Calculated properties

compound  symmetry  method  color coordinate L*  redness (a*)  b*  C*
TaLi₂O₃  Immm  r2SCAN  65  -5  11  12
1T-TaS₂  -  r2SCAN+rVV10  70  -3  21  21
Rh2NbGa  I4/mmm  r2SCAN  78  1  -2  2
AuCu₄  C2/m  r2SCAN  84  1  7  7
Dy₄BIBr₄  C2/m  r2SCAN+rVV10  56  -3  6  7
Ti4AlSi7  I-4m2  r2SCAN  78  0.00  2  2
Zn₄Pd₃Ni  I4/mmm  r2SCAN  80  -1  6  6
Ga₂ZnMg₈  Immm  r2SCAN  91  0.00  -2  2